r2SCAN's bands fitted to HSE06's (with spin-orbit coupling) predicts that Rb2Te2 [P-62m] has a band-gap energy of the bands employed, from HSE06 with spin-orbit coupling (SOC) of 0.93 eV.
r2SCAN's bands fitted to HSE06's (with spin-orbit coupling) predicts that Ga1 In7 P8 [F-43m, #216] has a band-gap energy of the bands employed, from HSE06 with spin-orbit coupling (SOC) of 1.42 eV.
r2SCAN's bands fitted to HSE06's (with spin-orbit coupling) gives chalcopyrite CuGaTe2 (temperature: 600, bands: hse06, carriers: holes, doping: 19) a band-gap energy of the bands employed, from HSE06 with spin-orbit coupling (SOC) of 1.11 eV.
r2SCAN's bands fitted to HSE06's (with spin-orbit coupling) gives Ba2YGaTe5 [Cmc21] a band-gap energy of the bands employed, from HSE06 with spin-orbit coupling (SOC) of 0.82 eV.
r2SCAN's bands fitted to HSE06's (with spin-orbit coupling) gives alpha-Mg2V2O7 a band-gap energy of the bands employed, from HSE06 with spin-orbit coupling (SOC) of 4.90 eV.
r2SCAN's bands fitted to HSE06's (with spin-orbit coupling) gives Ag2 Al1 B1 Se4 [I-4, #82] a band-gap energy of the bands employed, from HSE06 with spin-orbit coupling (SOC) of 2.40 eV.
r2SCAN's bands fitted to HSE06's (with spin-orbit coupling) predicts that Bi2 Ge1 Te4 [R-3m, #166] has a band-gap energy of the bands employed, from HSE06 with spin-orbit coupling (SOC) of 0.06 eV.
r2SCAN's bands fitted to HSE06's (with spin-orbit coupling) gives As1 Bi1 Te3 [P21/m, #11] a band-gap energy of the bands employed, from HSE06 with spin-orbit coupling (SOC) of 0.40 eV.
r2SCAN's bands fitted to HSE06's (with spin-orbit coupling) gives Mg2 Rb2 S3 [C2/m, #12] a band-gap energy of the bands employed, from HSE06 with spin-orbit coupling (SOC) of 3.33 eV.
r2SCAN's bands fitted to HSE06's (with spin-orbit coupling) predicts that K2 Mg1 Sb2 Sr1 [Pmc21, #26] has a band-gap energy of the bands employed, from HSE06 with spin-orbit coupling (SOC) of 1.17 eV.
r2SCAN's bands fitted to HSE06's (with spin-orbit coupling) predicts that Bi1 O3 Sc1 [C2/c, #15] has a band-gap energy of the bands employed, from HSE06 with spin-orbit coupling (SOC) of 3.57 eV.
r2SCAN's bands fitted to HSE06's (with spin-orbit coupling) gives Hg3BeTe4 [I-42m] (temperature: 600, bands: hse06, carriers: holes, doping: 19) a band-gap energy of the bands employed, from HSE06 with spin-orbit coupling (SOC) of 0.60 eV.
r2SCAN's bands fitted to HSE06's (with spin-orbit coupling) gives Al1 Ga2 N3 [Imm2, #44] a band-gap energy of the bands employed, from HSE06 with spin-orbit coupling (SOC) of 3.77 eV.
r2SCAN's bands fitted to HSE06's (with spin-orbit coupling) gives LuAgSe2 [P212121] a band-gap energy of the bands employed, from HSE06 with spin-orbit coupling (SOC) of 2.11 eV.
r2SCAN's bands fitted to HSE06's (with spin-orbit coupling) predicts that Mg1 N2 Zr1 [I41/amd, #141] has a band-gap energy of the bands employed, from HSE06 with spin-orbit coupling (SOC) of 1.57 eV.
r2SCAN's bands fitted to HSE06's (with spin-orbit coupling) gives Cd1 Sb2 Si1 [I-42d, #122] a band-gap energy of the bands employed, from HSE06 with spin-orbit coupling (SOC) of 0.84 eV.
r2SCAN's bands fitted to HSE06's (with spin-orbit coupling) gives Lu3CuGeSe7 [P63] a band-gap energy of the bands employed, from HSE06 with spin-orbit coupling (SOC) of 1.79 eV.
r2SCAN's bands fitted to HSE06's (with spin-orbit coupling) gives Li2TiSiO5 [P4/nmm] a band-gap energy of the bands employed, from HSE06 with spin-orbit coupling (SOC) of 5.23 eV.
r2SCAN's bands fitted to HSE06's (with spin-orbit coupling) predicts that Br6 Cs2 Sn1 [Fm-3m, #225] has a band-gap energy of the bands employed, from HSE06 with spin-orbit coupling (SOC) of 2.60 eV.
r2SCAN's bands fitted to HSE06's (with spin-orbit coupling) gives Hf2ZrN4 [C2/m] (temperature: 600, bands: hse06, carriers: electrons, doping: 19) a band-gap energy of the bands employed, from HSE06 with spin-orbit coupling (SOC) of 1.83 eV.
r2SCAN's bands fitted to HSE06's (with spin-orbit coupling) gives antiperovskite Ca3SbN a band-gap energy of the bands employed, from HSE06 with spin-orbit coupling (SOC) of 0.95 eV.
r2SCAN's bands fitted to HSE06's (with spin-orbit coupling) gives Al2 Sb1 Se4 [P4/nnc, #126] a band-gap energy of the bands employed, from HSE06 with spin-orbit coupling (SOC) of 2.54 eV.
r2SCAN's bands fitted to HSE06's (with spin-orbit coupling) predicts that Na3 Sb1 [P63/mmc, #194] has a band-gap energy of the bands employed, from HSE06 with spin-orbit coupling (SOC) of 1.10 eV.
r2SCAN's bands fitted to HSE06's (with spin-orbit coupling) predicts that CaCuAs [P63/mmc] has a band-gap energy of the bands employed, from HSE06 with spin-orbit coupling (SOC) of 0.47 eV.